Simulation summary

| crystal | symmetry | case | functional | remark | surface formation energy [J m-2] |
|---|---|---|---|---|---|
| Mn₂CoNi intermetallic | I-4m2 | (100)-oriented surface, 5.2 Å film | DFT-r2SCAN | doubtful | 1.81 |
| SrPbSe₂ (strontium lead selenide) | P4/mmm | (110)-oriented surface, 9.2 Å film | PET-MAD-S 1.6 (machine-learned potential) | - | 0.36 |
| BeCd₃Te₄ (beryllium cadmium telluride) | I-42m | (100)-oriented surface, 6.3 Å film | DFT-r2SCAN | - | 0.72 |
| Rh₂NiIn₃ intermetallic | P-3m1 | (10-10)-oriented surface, 7.8 Å film | WC | doubtful: it includes the strain energy of another functional's geometry | 1.43 |
| Al₁₂Si (aluminum silicide) | Im-3 | (001)-oriented surface, 7.6 Å film | DFT-HSE06 | doubtful: it includes the strain energy of another functional's geometry | 0.88 |
| V₅Ir intermetallic | Cmmm | (100)-oriented surface, 8.5 Å film | DFT-HSE06 | doubtful: it includes the strain energy of another functional's geometry | 3.07 |
| TiMnFeAl | F-43m | (110) surface, 4.1 Å film | DFT-r2SCAN | doubtful: it includes the strain energy of another functional's geometry | 1.90 |
| L10 NiFe | P4/mmm | (110) surface, 8.7 Å film | optB86b-vdW | doubtful: it includes the strain energy of another functional's geometry | 2.76 |
| HgGeSe | P2₁/m | (010)-oriented surface, 9.9 Å film | DFT-HSE06 | doubtful: it includes the strain energy of another functional's geometry | 0.09 |
| InAl₂C (indium aluminum carbide) | P6₃/mmc | (10-10)-oriented surface, 8.1 Å film | DFT-PBEsol | - | 1.18 |
| MgZn₂WN₄ (magnesium zinc tungsten nitride) | I-42m | (100)-oriented surface, 4.7 Å film | DFT-r2SCAN | - | 2.26 |
| Sc₂ZrPd₃ intermetallic | P4/mmm | (110)-oriented surface, 4.6 Å film | DFT-r2SCAN | - | 1.29 |
| SrMg₂As₂ (strontium magnesium arsenide) | P-3m1 | (11-20)-oriented surface, 8.8 Å film | DFT-HSE06 | - | 0.82 |
| InGaPAs | Pmm2 | (010) surface, 14.2 Å film | DFT-r2SCAN | - | 0.68 |
| rhombohedral dysprosium oxyfluoride | - | (0001)-oriented surface, 6.3 Å film | PBEsol+SOC | - | 1.08 |
| UCuC₂ (uranium copper carbide) | P4/nmm | (100)-oriented surface, 5.2 Å film | MACE-MPA-0 (machine-learned potential) | - | 1.77 |